DFT results

Within r2SCAN meta-GGA, a vacant C site next to B on the C site in 4H-SiC (4H polytype, charge -1, on the C site with 4 Si at 1.89 Å, atom: Si with 2 C at 1.89 Å and 1 B at 1.99 Å, 1.8 Å from the defect) is found to have a Si Bader charge q (ground state) of 1.80 e and a change in Si Bader charge relative to the perfect crystal of -0.93 e.